First-principles data

HSE gives a Sr-for-Pb substitution in rock-salt lead selenide (#225) a minimum Sr–Se interatomic distance in charge state 0 of 3.07 Å and an off-center distance of the Sr dopant, charge state 0 of 0.00 Å.